Task: estimate the r²SCAN+rVV10 result for Ba2CoGa (R3m).
Answer: density of states within about 0.2 eV of the Fermi energy 1.183 states/eV per atom

Q: What does r2SCAN meta-GGA give for In2SbAlAs4 (R3m, no. 160)?
A: The density of states within about 0.2 eV of the Fermi energy is 0.125 states/eV per atom.

Q: What does r²SCAN-L give for YAuAgAl (F-43m)?
A: The density of states within about 0.2 eV of the Fermi energy is 0.382 states/eV per atom and the mean magnitude of the group velocity on the Fermi surface is 6.872 10⁵ m/s.

Q: What does HSE06 hybrid DFT give for ScCoC2 (Amm2)?
A: The density of states within about 0.2 eV of the Fermi energy is 0.190 states/eV per atom, the G_VRH is 100.3 GPa, the modulus of elasticity (Hill average) is 257.1 GPa, the VRH Poisson's ratio is 0.282, the speed of sound (longitudinal, polycrystalline) is 7.995 km/s and the polycrystalline shear wave velocity is 4.406 km/s.

Q: What does HSE06 hybrid DFT give for Sr2Au3Ga (Pmm2, no. 25)?
A: The density of states within about 0.2 eV of the Fermi energy is 0.457 states/eV per atom.

Q: What does r2SCAN meta-GGA give for TiRhPtIn (I-4m2)?
A: The density of states within about 0.2 eV of the Fermi energy is 0.366 states/eV per atom, the mean magnitude of the group velocity on the Fermi surface is 2.537 10⁵ m/s, the ħω_p (directional average) is 2.277 eV, the bare c-axis plasma frequency ωp,c is 3.096 eV, the orientation-averaged ρλ product is 43.38 10⁻¹⁶ Ω m² and the ρλ along the c-axis is 25.20 10⁻¹⁶ Ω m².

Q: What does r²SCAN-L give for TiCo2Al2 (I4/mmm, no. 139) (under an applied pressure of 4 GPa)?
A: The density of states within about 0.2 eV of the Fermi energy is 0.764 states/eV per atom, the spin polarization around the Fermi energy is -21.21 % and the maximum local spin moment is 1.369 μ_B.

Task: estimate the rev-vdW-DF2 result for TiZrGe (Ima2) (on the lattice of TiNbGe).
Answer: density of states within about 0.2 eV of the Fermi energy 0.543 states/eV per atom

Q: What does LDA (VWN) give for BiCuO4 (Cmmm, no. 65) (biaxial ε∥ = +1%, (001) plane)?
A: The density of states within about 0.2 eV of the Fermi energy is 0.408 states/eV per atom.

Task: estimate the DFT-LDA result for PtPdSi (F-43m, no. 216).
Answer: density of states within about 0.2 eV of the Fermi energy 0.456 states/eV per atom and mean magnitude of the group velocity on the Fermi surface 6.384 10⁵ m/s

Task: estimate the DFT (PBEsol) result for Sb3Ga2As5 (R3m, no. 160).
Answer: density of states within about 0.2 eV of the Fermi energy 0.223 states/eV per atom

Q: What does AM05 give for CrMn2Ga (Fm-3m, no. 225) (remark: doubtful)?
A: The density of states within about 0.2 eV of the Fermi energy is 0.801 states/eV per atom, the mean magnitude of the group velocity on the Fermi surface is 2.246 10⁵ m/s, the spin polarization around the Fermi energy is -69.20 % and the maximum local spin moment is 0.893 μ_B.

Task: estimate the rMS-RPBEl result for ZrCuGa (F-43m, no. 216).
Answer: density of states within about 0.2 eV of the Fermi energy 0.091 states/eV per atom

Task: estimate the r2SCAN meta-GGA result for ScZrCdZn (P4mm, no. 99).
Answer: density of states within about 0.2 eV of the Fermi energy 0.766 states/eV per atom, mean magnitude of the group velocity on the Fermi surface 2.488 10⁵ m/s, ħω_p (directional average) 3.017 eV, bare in-plane plasma frequency ωp,ab 3.085 eV, bare c-axis plasma frequency ωp,c 2.874 eV and orientation-averaged ρλ product 18.29 10⁻¹⁶ Ω m²

Q: What does v2-sregTM give for A15 Cr3Ge (biaxial ε∥ = -3%, (111) plane)?
A: The density of states within about 0.2 eV of the Fermi energy is 0.740 states/eV per atom.

Task: estimate the r2SCAN meta-GGA result for Sc2TiN2 (R-3m) (on the lattice of Sc2ZrN2).
Answer: density of states within about 0.2 eV of the Fermi energy 0.486 states/eV per atom, ħω_p (directional average) 2.404 eV, bare in-plane plasma frequency ωp,ab 2.759 eV, bare c-axis plasma frequency ωp,c 1.455 eV, orientation-averaged ρλ product 29.18 10⁻¹⁶ Ω m² and in-plane ρλ product 21.71 10⁻¹⁶ Ω m²

Q: What does r2SCAN meta-GGA give for YZnNiSn2 (I-4m2, no. 119)?
A: The density of states within about 0.2 eV of the Fermi energy is 0.232 states/eV per atom.

Q: What does DFT (PBEsol) give for Na3HgF6 (R3) (at 8 GPa) (remark: doubtful: the average over energy may be far from the value at the Fermi level itself, and can even change the other way)?
A: The density of states within about 0.2 eV of the Fermi energy is 0.974 states/eV per atom.

Task: estimate the AM05 result for W3MoN4 (Pm, no. 6).
Answer: density of states within about 0.2 eV of the Fermi energy 0.674 states/eV per atom

Task: estimate the rVV10 result for CuPd2In3 (P4/mmm, no. 123).
Answer: density of states within about 0.2 eV of the Fermi energy 0.327 states/eV per atom

Task: estimate the rev-vdW-DF2 result for InGaNBi (Pm, no. 6).
Answer: density of states within about 0.2 eV of the Fermi energy 0.215 states/eV per atom

Q: What does r²SCAN+rVV10 give for MnLi5 (Cmmm, no. 65) (remark: not the ground state)?
A: The density of states within about 0.2 eV of the Fermi energy is 0.481 states/eV per atom, the spin polarization around the Fermi energy is -17.93 % and the maximum local spin moment is 4.659 μ_B.

Q: What does PBEsol+SOC give for TiCoGe (P-62m) (remark: doubtful: the average over energy may be far from the value at the Fermi level itself, and can even change the other way)?
A: The density of states within about 0.2 eV of the Fermi energy is 0.823 states/eV per atom.

Task: estimate the DFT-LDA result for ZrGaTl2 (I4/mmm, no. 139).
Answer: density of states within about 0.2 eV of the Fermi energy 0.314 states/eV per atom and mean magnitude of the group velocity on the Fermi surface 7.274 10⁵ m/s

Q: What does r2SCAN meta-GGA give for Ta4GaSiN2 (P-6m2, no. 187)?
A: The density of states within about 0.2 eV of the Fermi energy is 0.369 states/eV per atom.

Task: estimate the r2SCAN meta-GGA result for Hf2Ta2CN3 (P4mm).
Answer: density of states within about 0.2 eV of the Fermi energy 0.311 states/eV per atom

Q: What does HSE06 hybrid DFT give for Ca2Au4ZnGaIn2 (C222, no. 21) (in the Ba2Au4ZnGaIn2 lattice)?
A: The density of states within about 0.2 eV of the Fermi energy is 0.457 states/eV per atom.

Q: What does SOGGA give for Cu2Zn4GeSi (P-6m2)?
A: The density of states within about 0.2 eV of the Fermi energy is 0.326 states/eV per atom.

Q: What does HSE06 hybrid DFT give for ZrCdGa2 (P4/mmm, no. 123)?
A: The density of states within about 0.2 eV of the Fermi energy is 0.258 states/eV per atom, the G_VRH is 55.84 GPa, the modulus of elasticity (Hill average) is 141.2 GPa, the C11 is 169.9 GPa, the C12 is 66.81 GPa and the C13 is 59.34 GPa.

Task: estimate the optB88-vdW result for MgY2Ag (P4/mmm).
Answer: density of states within about 0.2 eV of the Fermi energy 0.955 states/eV per atom and mean magnitude of the group velocity on the Fermi surface 2.632 10⁵ m/s

Q: What does AM05 give for V4WFe (Cmmm, no. 65)?
A: The density of states within about 0.2 eV of the Fermi energy is 0.546 states/eV per atom.

Q: What does HSE06 hybrid DFT give for CaPdAlSi2 (I-4m2)?
A: The density of states within about 0.2 eV of the Fermi energy is 0.177 states/eV per atom.